Calculated properties

formula	case	functional	remark	ETS(covered) − ETS(clean), both relative to the gas phase [eV]
AlCl3* dissociation into AlCl2* and Cl* on Al-terminated Al3Ti(110) with 8.6 preadsorbed Br atoms per nm²	1.4 nm² cell	optB88-vdW//rev-vdW-DF2	the same calculation in rev-vdW-DF2 missed its lab check on clean surfaces' barriers; the layer has a lower arrangement that the search missed; the surface itself rearranges; the layer rearranges into a higher form than its reference, and a lower one may exist; may include a further rebuilding of the surface; only an estimate, as no saddle converged; it binds differently on the clean surface	1.99